DFT results

| formula | case | functional | remark | ΔE_uptake of the ligand [eV] |
|---|---|---|---|---|
| clean monoclinic ZrO2(-111) surface | reaction Zr(tfac)2* + Htfac(g) → Zr(tfac)3* + H* (on O) (tfac = trifluoroacetylacetonate) at a top Zr atom (originally bonded to 6 O), 1.33 nm² cell | rev-vdW-DF2//r²SCAN+rVV10 | not checked against measurements; a state may be metastable; crowded by its periodic images; the last uptake includes an O atom's return to its site | 0.02 |